First-principles data

Bi3Te2Se (P3m1) (+0.5% biaxial strain in the (0001) plane) was studied in PBE+D3(BJ), where its energy difference ΔE with respect to the unstrained lattice equals 0.347 meV per atom and its average in-plane normal stress (+ tensile, − compressive) equals 0.337 GPa.
SnGe2SiO8 (P-1, triclinic) (+2% biaxial strain in the (001) plane, other dimensions held) was studied in CHGNet 0.3.0 (machine-learned potential), where its energy difference ΔE with respect to the unstrained lattice equals 10.15 meV per atom and its average in-plane normal stress (+ tensile, − compressive) equals 7.697 GPa.
ordered Hf0.2Ti0.8N (I4/m, tetragonal) (-4.5% biaxial strain in the (100) plane, other dimensions held) was studied in PET-OMat-S (machine-learned potential), where its energy difference ΔE with respect to the unstrained lattice equals 98.11 meV per atom and its average in-plane normal stress (+ tensile, − compressive) equals -38.91 GPa.
WMoGeSi3 (Cm, monoclinic) (+4.5% uniaxial strain along [100], other dimensions held) was studied in PET-OMat-S (machine-learned potential), where its energy difference ΔE with respect to the unstrained lattice equals 32.50 meV per atom and its uniaxial stress (tension positive) equals 15.51 GPa.
DyLaRu6C4 (P6/mmm) (+1.2% biaxial strain in the (11-20) plane) was studied in PET-OMat-S (machine-learned potential), where its energy difference ΔE with respect to the unstrained lattice equals 5.615 meV per atom and its average in-plane normal stress (+ tensile, − compressive) equals 5.687 GPa.
CuCrO2 (C2/m, monoclinic) (+0.5% biaxial strain in the (001) plane) was studied in CHGNet 0.3.0 (machine-learned potential) (remark: doubtful), where its energy difference ΔE with respect to the unstrained lattice equals 0.256 meV per atom and its average in-plane normal stress (+ tensile, − compressive) equals 0.694 GPa.
TiO2 (P3221, trigonal) (-2.4% biaxial strain in the (11-20) plane) was studied in Buckingham (force field), where its energy difference ΔE with respect to the unstrained lattice equals 4.218 meV per atom and its average in-plane normal stress (+ tensile, − compressive) equals -1.260 GPa.
ordered Si0.5Ge0.5 (P-3m1, trigonal) (+1.5% biaxial strain in the (0001) plane) was studied in Tersoff (force field), where its energy difference ΔE with respect to the unstrained lattice equals 5.863 meV per atom and its average in-plane normal stress (+ tensile, − compressive) equals 2.874 GPa.
InGa2AlSe6 (R3, rhombohedral) (+2.4% biaxial strain in the (0001) plane, other dimensions held) was studied in GGA-PBEsol, where its energy difference ΔE with respect to the unstrained lattice equals 13.28 meV per atom and its average in-plane normal stress (+ tensile, − compressive) equals 3.902 GPa.
Within GGA-PBE, Al2O3 (R-3, rhombohedral) (-4.5% biaxial strain in the (0001) plane, other dimensions held) is found to have an energy difference ΔE with respect to the unstrained lattice of 74.08 meV per atom and an average in-plane normal stress (+ tensile, − compressive) of -30.97 GPa.
Within PET-OMat-S (machine-learned potential), LiCuMn2O4 (P-1) (-3.6% biaxial strain in the (001) plane, other dimensions held) is found to have an energy difference ΔE with respect to the unstrained lattice of 23.89 meV per atom and an average in-plane normal stress (+ tensile, − compressive) of -9.485 GPa.
Within PET-MAD-S 1.6 (machine-learned potential), ordered Hf0.75Ti0.25C (Cmmm, orthorhombic) (+4.5% shear strain between [010] and [100]) is found to have an energy difference ΔE with respect to the unstrained lattice of 12.43 meV per atom and a shearing stress of 7.462 GPa.
MgCdZn2O4 (Pm, monoclinic) (+3.6% uniaxial strain along [010], other dimensions held) was studied in GGA-PBE, where its energy difference ΔE with respect to the unstrained lattice equals 8.052 meV per atom and its uniaxial stress (tension positive) equals 5.498 GPa.
CoNiAu2Sn4 (P2/m, monoclinic) (+1% biaxial strain in the (100) plane) was studied in PET-OMat-S (machine-learned potential), where its energy difference ΔE with respect to the unstrained lattice equals 1.865 meV per atom and its average in-plane normal stress (+ tensile, − compressive) equals 1.465 GPa.
Within GGA-PBEsol, In2TaVO8 (Amm2) (-2.4% uniaxial strain along [010]) is found to have an energy difference ΔE with respect to the unstrained lattice of 3.375 meV per atom and a uniaxial stress (tension positive) of -3.094 GPa.
Within GGA-PBE, ZrO2 (P42/nmc) (-1% biaxial strain in the (001) plane) is found to have an energy difference ΔE with respect to the unstrained lattice of 4.123 meV per atom and an average in-plane normal stress (+ tensile, − compressive) of -5.416 GPa.
TaWMo (Fmm2, orthorhombic) (-1.6% biaxial strain in the (001) plane) was studied in EAM (force field), where its energy difference ΔE with respect to the unstrained lattice equals 11.98 meV per atom and its average in-plane normal stress (+ tensile, − compressive) equals -7.543 GPa.
Ge2Si (P3m1, trigonal) (+1.5% uniaxial strain along [11-20], other dimensions held) was studied in GGA-PBEsol, where its energy difference ΔE with respect to the unstrained lattice equals 2.328 meV per atom and its uniaxial stress (tension positive) equals 2.267 GPa.
Within GGA-PBEsol, Cs4As3Cl3 (Cm, monoclinic) (-1% biaxial strain in the (001) plane) is found to have an energy difference ΔE with respect to the unstrained lattice of 0.439 meV per atom and an average in-plane normal stress (+ tensile, − compressive) of -0.136 GPa.
Within PET-OMat-S+D3(BJ) (machine-learned potential), a sheet of SnS2 (+0.75% biaxial strain in its plane) is found to have an energy difference ΔE with respect to the unstrained lattice of 1.200 meV per atom and a mean in-plane stress (σ_xx + σ_yy)/2 (negative in compression) of 0.653 N/m.
ordered Zr0.5Ti0.5O2 (P2/c, monoclinic) (-1% biaxial strain in the (010) plane) was studied in GGA-PBE, where its energy difference ΔE with respect to the unstrained lattice equals 1.490 meV per atom and its average in-plane normal stress (+ tensile, − compressive) equals -1.849 GPa.
Within PET-OMAD-S (machine-learned potential), IrCu2Al3 (Cmmm) (+1.2% biaxial strain in the (001) plane) is found to have an energy difference ΔE with respect to the unstrained lattice of 1.765 meV per atom and an average in-plane normal stress (+ tensile, − compressive) of 1.773 GPa.
ScGa3O6 (Cm) (+2% biaxial strain in the (001) plane) was studied in r²SCAN, where its energy difference ΔE with respect to the unstrained lattice equals 4.265 meV per atom and its average in-plane normal stress (+ tensile, − compressive) equals 3.646 GPa.
Within GGA-PBEsol, ScAuGe (P63mc) (+2% biaxial strain in the (11-20) plane) is found to have an energy difference ΔE with respect to the unstrained lattice of 6.764 meV per atom and an average in-plane normal stress (+ tensile, − compressive) of 2.884 GPa.